First-principles data

- L12 MnNi3 [Pm-3m], -0.8% biaxial strain in the (001) plane: HSE12s net magnetic moment 1.68 μB per atom [experiment: unstrained MnNi3 (Cu3Au(L1_2) type, ordered, Pm-3m): saturation moment per atom 1.1 μB (extrapolated to 0 K, highest reported value)]
- VBa2O4 [I4/mmm, tetragonal]: r²SCAN+rVV10 net magnetic moment 0.14 μB per atom
- Al2Cd2Se5 [P-3m1, trigonal]: HSE06+D3 calculated smallest direct gap 1.346 eV
- In3AlHg2Y6 [I4mm, tetragonal]: hybrid DFT (HSE06) volume 25.7 Å³ per atom
- CuNCO [Cmcm, orthorhombic]: r²SCAN+D4 volume 12.7 Å³ per atom
- AuCu2 [Immm, orthorhombic]: DFT (r2SCAN) density of states within about 0.2 eV of the Fermi level 0.265 states/eV per atom, mean Fermi velocity 10.36 10⁵ m/s, Drude plasma energy (mean over directions) 7.962 eV, resistivity times mean free path, ρλ (mean over directions) 8.955 10⁻¹⁶ Ω m²
- SnPtSeS2 [C2/m, monoclinic], ε_biax = -0.75% in the (010) plane: rVV10 (remark: without LO-TO splitting) highest zone-center phonon frequency 348 cm⁻¹
- Nb2TaSi2 [P4/mbm, tetragonal]: DFT (r2SCAN) density of states within about 0.2 eV of the Fermi level 0.559 states/eV per atom
- SnFe [Cmmm, orthorhombic]: AM05 density of states within about 0.4 eV of the Fermi level 0.905 states/eV per atom, spin polarisation near the Fermi level -33.59 %, largest spin moment on one atom 2.039 μB [experiment: SnFe (P6/mmm): ordered moment 1.55 μB (for Fe, 4.2 K)]
- zinc-blende ZnS [F-43m], +2% uniaxial strain along [001]: PET-MAD-S 1.6 (machine-learned potential) energy relative to the unstrained cell 1.545 meV/atom, uniaxial stress, positive in tension 1.252 GPa
- Al2Ru [Fddd, orthorhombic]: rev-vdW-DF2 lowest optical phonon at the zone centre (negative if imaginary) 122.8 cm⁻¹
- AlCrF6 [R-3, rhombohedral]: AK13 (remark: doubtful) hole mass (harmonic mean over directions) 5.403 m_e
- GeSn2C3 [P3m1, trigonal]: B3PW91 calculated smallest direct gap 2.439 eV
- Al2CuNi [P3m1, trigonal]: DFT (r2SCAN) formation energy -0.09 eV per atom
- CuBa2S3 [Immm, orthorhombic]: MACE-MPA-0 (machine-learned potential) bulk modulus 49 GPa
- Al2B3N5 [Imm2], +1% biaxial strain in the (001) plane: DFT (PBEsol) lowest optical phonon at the zone centre (negative if imaginary) 248.1 cm⁻¹, mean lattice thermal conductivity at 300 K 91.45 W/(m K), mean lattice thermal conductivity at 300 K with a single isotope of each element 94.56 W/(m K)
- TiMo [Pm-3m, cubic]: PET-OMat-S (machine-learned potential) volume 15.8 Å³ per atom
- Al2GaBAs4 [Pmm2, orthorhombic], at the lattice parameters of GaAl2BP4: DFT (r2SCAN) mean distance to the nearest neighbour 2.194 Å, mean distance from the As site to its first shell of neighbours 2.235 Å
- Al3PTe2 [I4/mmm, tetragonal]: TM volume 21.9 Å³ per atom
- MoNa2OF5 [I4mm, tetragonal]: WC net magnetic moment 0.11 μB per atom
- SnCuAg2 [P4/mmm, tetragonal], at the lattice parameters of Pd2CuSn: DFT (LDA) density of states within about 0.2 eV of the Fermi level 0.254 states/eV per atom, mean Fermi velocity 11.79 10⁵ m/s
- Ga2CuIr2FeTi2 [P-4m2, tetragonal]: HISS density of states within about 0.2 eV of the Fermi level 0.271 states/eV per atom
- Tl3H2Cl [Immm, orthorhombic], under 1.5 GPa: DFT (PBEsol) density of states within about 0.2 eV of the Fermi level 0.231 states/eV per atom
- NiAs-type MgTe [P63/mmc, hexagonal], ε_biax = +0.5% in the (0001) plane: AM05 static dielectric constant 19.4 [experiment: unstrained MgTe (β, wurtzite, P63mc): static permittivity 6.1]
- CsCl-type RuTi: hybrid DFT (HSE06) density of states within about 0.2 eV of the Fermi level 0.162 states/eV per atom, mean Fermi velocity 8.207 10⁵ m/s
- Sn4SiGe3 [R3m, rhombohedral]: DFT (PBEsol) density of states within about 0.2 eV of the Fermi level 0.135 states/eV per atom
- Hf3WC4 [Pm-3m]: DFT (r2SCAN) density of states within about 0.2 eV of the Fermi level 0.277 states/eV per atom, shear modulus (Hill average) 203.1 GPa, Young's modulus (Hill average) 492.2 GPa, elastic constant C11 575.0 GPa, elastic constant C12 139.3 GPa, elastic constant C44 193.8 GPa
- AgLaTe [P4/nmm, tetragonal]: vdW-DF2 density of states within about 0.2 eV of the Fermi level 0.232 states/eV per atom
- AlGa2N3 [I-4m2, tetragonal], +1.6% strain applied along the [110] axis: PET-OMAD-S (machine-learned potential) mean lattice thermal conductivity at 300 K 98.10 W/(m K), lattice thermal conductivity across the c axis at 300 K 110.8 W/(m K), mean lattice thermal conductivity at 300 K with a single isotope of each element 105.9 W/(m K)
- TeSbBr [P3m1]: rev-vdW-DF2 lowest optical phonon at the zone centre (negative if imaginary) 74.56 cm⁻¹, mean lattice thermal conductivity at 300 K 2.200 W/(m K), lattice thermal conductivity across the c axis at 300 K 2.860 W/(m K), lattice thermal conductivity along the c axis at 300 K 0.880 W/(m K), mean lattice thermal conductivity at 300 K with a single isotope of each element 2.217 W/(m K)
- Sr4O2SBr2 [C2/m]: GW (G0W0@HSE06) calculated smallest direct gap 4.280 eV
- AlNi2 [Cmc21, orthorhombic], under 5 GPa: MACE-MPA-0 (machine-learned potential) lowest optical phonon at the zone centre (negative if imaginary) 84.91 cm⁻¹